{"formula": "SeSnSrTe", "sg": "Pmm2", "xc": "DFT-LDA", "remark": "doubtful", "hole effective mass (harmonic mean over directions) [m_0]": 0.128}